Simulation summary

With DFT-r2SCAN, we obtain for Hf6MoPd in I4/mmm a unscreened plasma energy of free electrons of 3.48 eV, a least unscreened plasma energy over polarisations of 2.74 eV, a lowest plasmon of 16.85 eV, a sunlight absorbed by an opaque piece of 40 %, a daylight through a 10 nm film of 22 % and a width of hyperbolic range of 0.00 eV. With DFT-r2SCAN, we obtain for Ba4Ag in Pm-3m a unscreened plasma energy of free electrons of 1.99 eV, a lowest plasmon of 5.04 eV, a plasmonic quality −ε1/ε2 at 633 nm of 1.3, a sunlight absorbed by an opaque piece of 39 %, a daylight through a 10 nm film of 56 % and a mean interband ε2 from 800 to 2500 nm of 26. With DFT-r2SCAN, we obtain for CaNbRh2 in P4/mmm a unscreened plasma energy of free electrons of 3.98 eV, a least unscreened plasma energy over polarisations of 3.28 eV, a lowest plasmon of 10.85 eV, a sunlight absorbed by an opaque piece of 46 %, a daylight through a 10 nm film of 19 % and a width of hyperbolic range of 0.00 eV. Calculations on Hf6InN in R-3 with DFT-r2SCAN yield a unscreened plasma energy of free electrons of 2.68 eV, a least unscreened plasma energy over polarisations of 2.55 eV, a lowest plasmon of 16.38 eV, a sunlight absorbed by an opaque piece of 46 %, a daylight through a 10 nm film of 26 % and a width of hyperbolic range of 0.00 eV. Calculations on Pd3AuTe6 in R3 with r2SCAN+rVV10 yield a unscreened plasma energy of free electrons of 3.64 eV, a least unscreened plasma energy over polarisations of 3.53 eV, a lowest plasmon of 16.91 eV, a plasmonic quality −ε1/ε2 at 633 nm of 0.29, a sunlight absorbed by an opaque piece of 34 % and a daylight through a 10 nm film of 23 %. With DFT-r2SCAN, we obtain for Sr2Zn3Si in Fmmm a unscreened plasma energy of free electrons of 3.12 eV, a least unscreened plasma energy over polarisations of 1.66 eV, a lowest plasmon of 11.22 eV, a plasmonic quality −ε1/ε2 at 633 nm of 0.94, a sunlight absorbed by an opaque piece of 40 % and a daylight through a 10 nm film of 47 %. Calculations on TiTaMnFe in P4mm with DFT-r2SCAN yield a unscreened plasma energy of free electrons of 3.52 eV, a least unscreened plasma energy over polarisations of 3.05 eV, a lowest plasmon of 16.79 eV, a sunlight absorbed by an opaque piece of 44 %, a daylight through a 10 nm film of 12 % and a width of hyperbolic range of 0.00 eV. With DFT-r2SCAN, we obtain for SrAgAl3 in Cmcm a unscreened plasma energy of free electrons of 4.77 eV, a least unscreened plasma energy over polarisations of 4.36 eV, a lowest plasmon of 12.33 eV, a plasmonic quality −ε1/ε2 at 633 nm of 0.25, a sunlight absorbed by an opaque piece of 38 % and a daylight through a 10 nm film of 27 %.